DFT results

| formula | symmetry | case | theory | remark | theoretical band gap [eV] | experimental value |
|---|---|---|---|---|---|---|
| C18H8N4O2 | #12 | uniaxial strain ∥ [100]: +2% | DD-PBE0 | - | 3.72 | - |
| V6RuCo intermetallic | #200 | uniaxial strain ∥ [001]: -0.5% | DFT-PBEsol | - | 0.00 | - |
| α-CaF2 | - | +1.5% (110) biaxial strain | DFT-HSE06 | - | 9.21 | unstrained CaF2 (Fm-3m): band gap 12.6 eV |
| C12H14N4O6Zn | #2 | 1 GPa | DSH | - | 5.97 | - |
| Co3RuAg6Cu6 intermetallic | #6 | uniaxial strain ∥ [100]: -0.5% | PBEsol+DMFT | - | 0.00 | - |
| Sr2Ca2Sn3GeN4 | #6 | - | MS-B86bl | - | 0.00 | - |
| praseodymium silver oxide (PrAg7O12) | #204 | - | DFT-HSE06 | 4f levels left out | 0.00 | - |
| ilmenite-type CuVO3 | #148 | ε = +4.5% along [0001], all other strain components zero | DFT-HSE06 | - | 1.51 | - |
| Pt3HgIn2 intermetallic | #123 | +4.5% (001) biaxial strain | DFT (LDA) | - | 0.00 | - |
| Sc6Ni2Ga3Sn intermetallic | #107 | - | DFT-PBEsol | - | 0.00 | - |
| cubic perovskite LaAlO3 | - | under biaxial strain of +2% in the (001) plane, other dimensions fixed | HSE06@PBE | - | 4.89 | unstrained LaAlO3 (amorphous): band gap 5.6 eV |
| scandium cobalt gallium germanide (Sc3CoGa3Ge2) | #189 | - | DFT-HSE06 | - | 0.00 | - |
| HfPtS3Te | #156 | - | TPSS | - | 0.27 | - |
| Ca2LaAg2In7 intermetallic | #166 | - | DFT-HSE06 | - | 0.00 | - |
| NaK5P2 | P3m1 | - | DFT-HSE06 | - | 0.76 | - |
| YSb2O4Cl | #123 | - | TASK | - | 1.89 | - |